Formula; Case; Method; Remark; O 1s BE shift vs. the same atom without the defect [eV]
SiO2 on Si(001) (model 3); "O atom (bonded to 2 Si at 1.66 Å with an angle of 155°; 1.8 Å from the defect's centre; at the interface) at a Si vacancy (charge +1; spin moment 1 μB; 0.6 Å into the Si from the interface) in a stack"; HSE06 ΔSCF; "atoms' shifts narrowly missed their lab check; one small model of the interface; the mean of any spin-split line; includes a wider rearrangement of the stack; atoms move off their sites; not converged with the cell's size"; 0.54